{"compound": "NaIrO3 (sodium iridium oxide)", "space_group": "Cmcm", "system": "wavelength: 633, thickness: 10", "method": "DFT-PBEsol", "minimum plasma energy over polarizations [eV]": 0.41, "width of the transparency window above the lowest plasmon [eV]": 0.29, "optical reflectivity at a wavelength of 633 nm [%]": 17, "negative of the ratio of the real to the imaginary part of the permittivity at 633 nm": 0.00, "L* value": 58, "a* value": -14}